At the LAK on r2SCAN geometries level, an O atom (bonded to 1 In, 1 Ga and 1 Zn; to 2 In, 1 Ga and 1 Zn without the defect; 3.44 Å from the defect) at interstitial H (charge -1; as a hydroxyl; nearest metals Zn at 2.6 Å, Ga at 2.7 Å, In at 2.7 Å, Zn at 2.8 Å and Ga at 2.8 Å) in non-crystalline InGaZnO4 (remark: such values missed their lab check; a learned potential made the glass; metals trap two of the electrons, and in HSE06 such forms are almost never as stable as charge +1) shows a ¹⁷O NMR quadrupolar coupling parameter C_Q of 4.08 MHz.